DFT results

PBEsol gives neutral interstitial O in tetragonal ordered Mg0.125Cd0.75Zn0.125Se in I-4m2 (pure-element reservoirs, 32-atom supercell) a formation energy of -0.30 eV.
GAM predicts that the monoclinic Y2Zr2N3 (001) surface in C2/m (5.5 Å thick film) has a work function Φ of 3.45 eV.
r2SCAN gives Y8CuTe4Se3 in R-3m an average DOS within approximately ±0.4 eV of the Fermi level of 0.441 states/eV per atom.
HISS predicts that a (001) film of RbNaCdO2 (film thickness ~7 Å, plane indexed on the ordered lattice, Tl replacing the outermost Rb atoms) has a calculated bandgap of 3.24 eV.
r2SCAN+SOC predicts that a Sb-on-Mg substitution (site 1 of 3) in monoclinic K2Mg3SiP4 in C2 (sublattice concentration 1/9) has a calculated largest eigenvalue gap in the neighborhood of the Fermi level of 0.436 eV and a calculated highest occupied to lowest unoccupied eigenvalue gap of 0.000 eV.
optB88-vdW gives the (11-20) surface of SrInAlGe2 in P3m1 (8.7 Å film) a conduction band minimum below the vacuum level of 3.67 eV.
PBEsol gives orthorhombic CaPdAs2 in Cmcm an average DOS within approximately ±0.2 eV of the Fermi level of 0.337 states/eV per atom, a Voigt–Reuss–Hill shear modulus of 22.82 GPa, a VRH Young's modulus of 62.63 GPa, a Voigt-Reuss-Hill Poisson ratio ν_VRH of 0.372, a longitudinal acoustic velocity (polycrystalline average) of 4.303 km s⁻¹ and an isotropic aggregate V_S of 1.940 km s⁻¹.
HISS gives a Pb-on-Mo substitution (site 2 of 2) in monoclinic Zn3Mo2O9 in P21/m (sublattice concentration 1/4) (remark: doubtful) a calculated largest eigenvalue gap in the neighborhood of the Fermi level of 1.923 eV.
vdW-DF2 gives a Pt-on-Pd substitution (site 1 of 5) in tetragonal NbPd14Ag in P4/mmm (sublattice concentration 1/28) an average DOS within approximately ±0.4 eV of the Fermi level of 1.052 states/eV per atom.
PBEsol predicts that tetragonal Ta2W2VC5 in I4/mmm has an average DOS within approximately ±0.2 eV of the Fermi level of 0.464 states/eV per atom, a Voigt–Reuss–Hill shear modulus of 211.6 GPa, a VRH Young's modulus of 529.0 GPa, an elastic stiffness c11 of 624.3 GPa, an elastic stiffness c12 of 287.9 GPa and an elastic stiffness c13 of 151.6 GPa.
BLYP gives the tetragonal LaNiGe (100) surface in P4/nmm (8.4 Å thick film) a work function Φ of 2.17 eV.
HSE06 gives tetragonal Rb2WClI5 in I4mm (remark: doubtful) a calculated bandgap of 0.41 eV.